Calculated properties

According to HSE06, the lanthanum-magnesium pair (LaHf–MgHf) in ferroelectric orthorhombic HfO₂ (minimum-energy configuration at every charge state) (remark: its two charges lie on unlike sites or axes; not checked against measurements) has a charge-state transition level (0/-1) referenced to the VBM of 0.97 eV, a pressure coefficient of the energy separation from the VBM up to the (0/-1) level of -6 meV/GPa and a rate of change with pressure of E_C − E_T for the (0/-1) level of 15 meV/GPa.

At the HSE06 level, Ta on Ge's site in Ge4Se3S (P-1) (an ordered alloy, on the 2i site with 1 S + 2 Se neighbours at a mean 2.53 Å) (remark: spin-orbit coupling matters here, and is left out; less sure for a partly filled d or f shell) shows a charge-state transition level (+2/+1) referenced to the VBM of 0.37 eV, a charge-state transition level (+2/+1) under the CBM of 1.10 eV, a charge-state transition level (+1/0) referenced to the VBM of 0.73 eV, a charge-state transition level (+1/0) under the CBM of 0.73 eV, a charge-state transition level (0/-1) referenced to the VBM of 1.12 eV and a charge-state transition level (0/-1) under the CBM of 0.35 eV.